First-principles data

PBEsol run on a-SiO₂ with 4.1 surface OH sites per nm², band of the antisymmetric C-H stretch of CH3 bonded to N (the higher in wavenumber of 2 such; one mode per cell) at the reacting site before the step O-H* + O-SiMe2(NMe2)* → (O)2SiMe2* + HNMe2 (earlier: SiMe2(NMe2)2 binds at O-H and loses NMe2 as HNMe2), simulation cell of 1.5 nm² (remark: one small patch, and a learned potential made the glass) finished: avg. bond length (stretching bonds) = 1.102 Å
r²SCAN run on In-Ga-Zn oxide (amorphous, 3:1:2 metal atomic ratio), Zn atom (neighbours O at 1.87, 1.91, 2.07 and 2.23 Å; H at 1.96 Å; nearest metal Zn at 2.88 Å; 1.96 Å from the defect) at an O vacancy holding two H (charge +1; as two H on metals; the missing O was bonded to 2 In, 1 Ga and 1 Zn; nearest metals In at 2.1 Å, In at 2.1 Å, Ga at 2.3 Å, Zn at 2.8 Å and Ga at 3.3 Å) (remark: a learned potential made the glass; the isotropic part lacks core polarization; this form is never the stable one in HSE06) finished: zinc-67 isotropic hyperfine constant = -45.3 MHz, principal ⁶⁷Zn hyperfine coupling constant of smallest magnitude = -37.9 MHz, intermediate-magnitude ⁶⁷Zn A-tensor principal component = -40.8 MHz, largest-magnitude principal component of the zinc-67 hyperfine interaction = -57.3 MHz
r2SCAN + Boltzmann transport run on fcc Cu(110) with a flat, clean surface, 108 Å² surface cell (remark: this method missed its lab check) finished: 1 - p (0 for a specular surface) = 0.110, one surface's contribution to (ρ − ρ0)d in a thick film, averaged over all current directions = 1.45 μΩ cm nm, dρ/d(1/t) per surface in the thick-film limit, J ∥ [11̄0] = 0.42 μΩ cm nm, dρ/d(1/t) per surface in the thick-film limit, J ∥ [001] = 2.47 μΩ cm nm, diffuse scattering fraction 1 - p before relaxation (0 for specular scattering) = 0.114, thickness-normalised excess resistivity Δρ·d for one surface of a thick film, 100% diffuse scattering = 13.15 μΩ cm nm
CCSD(T)//ωB97X-D3(BJ) run on the gas-phase dissociative electron attachment e⁻ + SnMe2Et → SnMeEt + CH3⁻ (remark: not checked against measurements) finished: Eth (thermochemical, 0 K) = 1.60 eV
optB88-vdW//rev-vdW-DF2 run on CH₃CH(CH)NC(CH₃)NCH(CH₃)CH₃* + O* → CH₃CH(CH)NC(CH₃)NCH(CH₂)CH₃* + OH* on Co(0001) (remark: not checked against measurements) finished: ΔEr (each adsorbed species calculated separately) = 0.42 eV
B3LYP-D4/C-PCM with no outer waters run on [Ru(CH₃N₅)₂(OH)₂(H₂O)₂]⁺(aq), octahedral, doublet, ligand bound by 2 ring N, protonated at ring N ×2; ligand, in any protonation state: 5-aminotetrazolate finished: highest harmonic frequency = 3786 cm⁻¹
r2SCAN+rVV10 run on scandium-doped wurtzite ZnO (4.17% of the cation sites) with 2.08% compensating cation vacancies, 0 GPa, Zn₄₅Sc₂O₄₈ quasirandom supercell, single configuration (remark: this method missed its lab check) finished: high-frequency relative permittivity ε∞ perpendicular to c = 4.26, εzz^∞ (z ∥ c) = 4.31
transition-state theory on ωB97M-V//r2SCAN+rVV10 run on a-Al₂O₃ slab with 7.2 surface OH per nm², reaction [C2H5O]* + Hf(NMe2)4 → NMe2* + [C2H5O]Hf(NMe2)3 (Hf(NMe2)4 = tetrakis(dimethylamido)hafnium) at a full inhibitor layer of ethanol (bound by EtOH + OH* → C2H5O* + H2O; 5.4 per nm²), 10 Pa gas pressure, 1.11 nm² cell (remark: not checked against measurements; from a constrained structure, not a true saddle; in the adsorbed product the ligand only bridges to the surface; one patch of a glass that a learned potential made; the products lie above the transition state; the separated products may be too high; the slab has a lower form; with estimated vibrations) finished: log₁₀ of the net reaction rate per surface site (s⁻¹) at 150 °C, side reactions ignored = -9.5, log₁₀ of the net reaction rate per surface site (s⁻¹) at 250 °C, side reactions ignored = -7.3, log₁₀ of the net reaction rate per surface site (s⁻¹) at 350 °C, side reactions ignored = -6.7
PBEsol ΔSCF on r2SCAN+rVV10 geometries run on bare (110) face of RuAl, N atom (bonded to O and Co, and to 2 Ru and Al of the surface) of intact adsorbed Co(CO)3(NO), θ = 1.00 nm⁻² (remark: its lab check passed, but had no case like this; at best metastable, as a reacted form is lower) finished: BE(N 1s) relative to the Fermi edge with single-line experimental calibration = 399.77 eV
DD-RSH-CAM + a hydrogenic model with r2SCAN's band mass run on ZB indium arsenide, phosphorus at an interstitial site (remark: a lower state may be missing; spin-orbit coupling matters here, and is left out; this method missed its lab check) finished: (0/+) level relative to the valence band maximum = 0.53 eV, (0/+) level's depth below the conduction band minimum = 0.00 eV
PBEsol on r2SCAN+rVV10 geometries run on rutile TiO₂–ZrO₂ with (110) superlattice ordering, P1̄ phase, 2/1 cation-layer periodicity, no external stress, ideal rutile frame with a ≤ b (remark: not checked against measurements; the rutile cell can't hold a distortion that may lower it) finished: average Born effective charge of Ti along the a axis = 5.32 e, site-averaged b-axis Born effective charge of titanium = 5.19 e, site-averaged BEC of Ti along c = 6.91 e, average Born effective charge of Zr along the a axis = 6.00 e, site-averaged b-axis Born effective charge of zirconium = 6.13 e, site-averaged BEC of Zr along c = 6.41 e
scalar-relativistic CCSD(T) run on Ge–Pd pair (neutral atoms, isolated), lowest electronic state found, relative to the separated-atom limit (remark: not checked against measurements) finished: interaction energy at a separation of 1.4 Å = 21.44 eV, interaction energy at a separation of 1.5 Å = 11.75 eV, interaction energy at a separation of 1.6 Å = 5.648 eV, interaction energy at a separation of 1.8 Å = -0.486 eV, interaction energy at a separation of 2 Å = -2.576 eV